Simulation summary

Q: What does MS-B86bl give for VMnFeGa [F-43m] (+3.6% uniaxial strain along [111], other dimensions held) (remark: doubtful)?
A: The density of states within about 0.2 eV of the Fermi level is 0.594 states/eV per atom, the mean Fermi velocity is 1.914 10⁵ m/s, the spin polarisation near the Fermi level is -94.56 % and the largest spin moment on one atom is 1.452 μB.

Task: estimate the r2SCAN result for TaV$_{5}$Rh$_{2}$ [P-4m2, tetragonal] (ε$_{biax}$ = +1% in the (001) plane) (remark: doubtful: the average over energy may be far from the value at the Fermi level itself, and can even change the other way).
Answer: density of states within about 0.2 eV of the Fermi level 0.706 states/eV per atom

Task: estimate the rVV10 result for Mo2TaS6 [C2/m].
Answer: density of states within about 0.2 eV of the Fermi level 0.214 states/eV per atom

Task: estimate the LDA result for Hf$_{3}$Ni$_{3}$Ge$_{2}$Si [P-62m, hexagonal].
Answer: density of states within about 0.2 eV of the Fermi level 0.508 states/eV per atom

Q: What does PBEsol give for Y$_{2}$FeC$_{2}$ [C2/m, monoclinic] (ε$_{biax}$ = -1.5% in the (001) plane)?
A: The density of states within about 0.2 eV of the Fermi level is 0.599 states/eV per atom, the spin polarisation near the Fermi level is 10.83 %, the largest spin moment on one atom is 0.589 μB, the energy relative to the unstrained cell is 6.016 meV/atom and the mean in-plane stress, positive in tension is -4.154 GPa.

Task: estimate the PBEsol result for ZrHf$_{2}$TaSi$_{4}$ [Pmmm, orthorhombic].
Answer: density of states within about 0.2 eV of the Fermi level 0.511 states/eV per atom

Task: estimate the mBEEF result for Ni$_{2}$CuTe$_{6}$ [C2/m, monoclinic].
Answer: density of states within about 0.2 eV of the Fermi level 0.551 states/eV per atom

Q: What does rMS-RPBEl give for Ta$_{4}$NbFe [C2/m, monoclinic]?
A: The density of states within about 0.2 eV of the Fermi level is 0.785 states/eV per atom, the spin polarisation near the Fermi level is 0.10 % and the largest spin moment on one atom is 1.060 μB.

Task: estimate the SOGGA result for Cd3BeS3Se [P4/mmm].
Answer: density of states within about 0.2 eV of the Fermi level 0.139 states/eV per atom

Task: estimate the BEEF-vdW result for Ti$_{3}$Ta$_{7}$ [C2/m, monoclinic].
Answer: density of states within about 0.2 eV of the Fermi level 1.772 states/eV per atom

Task: estimate the PBEsol result for AuPTe [Cm] (-2.4% uniaxial strain along [010]) (remark: doubtful: the k-mesh, or the interpolation on it, may be too coarse).
Answer: density of states within about 0.2 eV of the Fermi level 0.315 states/eV per atom

Task: estimate the r2SCAN result for CoNb6 [I4/mmm] (+1.5% uniaxial strain along [001]).
Answer: density of states within about 0.2 eV of the Fermi level 1.069 states/eV per atom, energy relative to the unstrained cell 2.013 meV/atom and uniaxial stress, positive in tension 2.626 GPa

Task: estimate the AM05 result for VRuCo$_{2}$ [P4/mmm, tetragonal].
Answer: density of states within about 0.2 eV of the Fermi level 0.957 states/eV per atom and mean Fermi velocity 3.354 10⁵ m/s

Q: What does TM give for Hf$_{3}$NbC$_{2}$Si$_{2}$ [P3m1, trigonal] (uniaxial [1-100] strain of +4.5%)?
A: The density of states within about 0.2 eV of the Fermi level is 0.414 states/eV per atom.

Task: estimate the mTASK result for Zr$_{6}$GaSi [P-6m2, hexagonal].
Answer: density of states within about 0.2 eV of the Fermi level 0.498 states/eV per atom

Q: What does AM05 give for PtNiCu$_{2}$Al$_{6}$ [P3m1, trigonal] (under biaxial strain of +1% in the (0001) plane, other dimensions fixed)?
A: The density of states within about 0.2 eV of the Fermi level is 0.197 states/eV per atom.